First-principles data

With rVV10, we obtain for MoW<sub>3</sub>S<sub>5</sub>Se<sub>3</sub> (space group P3m1) (uniaxial [11-20] strain of +1.6%) an E<sub>strained</sub> − E<sub>unstrained</sub> of 2.820 meV atom⁻¹ and a uniaxial stress (tension positive) of 2.829 GPa.

Calculations on TiMg<sub>6</sub>O<sub>8</sub> (space group Fm-3m) ([001] axis strained by +1.5%, remaining dimensions unchanged) with DFT-r2SCAN yield an E<sub>strained</sub> − E<sub>unstrained</sub> of 1.735 meV atom⁻¹ and a uniaxial stress (tension positive) of 3.617 GPa.

With DFT-PBEsol, we obtain for Zn<sub>3</sub>CdO<sub>4</sub> (space group R3m) (ε<sub>biax</sub> = -0.8% in the (11-20) plane) an E<sub>strained</sub> − E<sub>unstrained</sub> of 0.945 meV atom⁻¹ and a mean in-plane stress σ<sub>∥</sub> (positive = tensile) of -1.472 GPa.

Calculations on HZO (space group Pmn2<sub>1</sub>) (uniaxial [100] strain of +3%) with DFT-r2SCAN yield an E<sub>strained</sub> − E<sub>unstrained</sub> of 7.193 meV atom⁻¹ and a uniaxial stress (tension positive) of 7.525 GPa.

Calculations on SiGeCl<sub>4</sub> (space group Pmn2<sub>1</sub>) (ε<sub>biax</sub> = +3% in the (100) plane, all other strains zero) with rVV10 yield an E<sub>strained</sub> − E<sub>unstrained</sub> of 3.199 meV atom⁻¹ and a mean in-plane stress σ<sub>∥</sub> (positive = tensile) of 0.539 GPa.

Calculations on LiNaK<sub>2</sub>SSe (space group Pmm2) (ε<sub>biax</sub> = +1% in the (100) plane, all other strains zero) with vdW-DF-C09 yield an E<sub>strained</sub> − E<sub>unstrained</sub> of 0.991 meV atom⁻¹ and a mean in-plane stress σ<sub>∥</sub> (positive = tensile) of 0.616 GPa.

With DFT-r2SCAN, we obtain for PdRb<sub>2</sub>OSe (space group Imm2) ([010], [001] shear strain component = +5.4%) an E<sub>strained</sub> − E<sub>unstrained</sub> of 1.337 meV atom⁻¹ and a shear stress component of 0.327 GPa.

Calculations on YTlSe2 (space group P63/mmc) (+2% biaxial strain in the (0001) plane, other dimensions held) with DFT-PBEsol yield an E<sub>strained</sub> − E<sub>unstrained</sub> of 6.690 meV atom⁻¹ and a mean in-plane stress σ<sub>∥</sub> (positive = tensile) of 1.857 GPa.